HSE06 run on Mg2PtAg3O6(100) surface in #12, 7.6 Å slab (remark: doubtful: it includes the strain energy of another functional's geometry) finished: γ_surf = 0.88 J m⁻²
HSE06 run on RhNbO4 in P2/c, (010) surface, 11.4 Å film finished: computed electronic band gap = 2.33 eV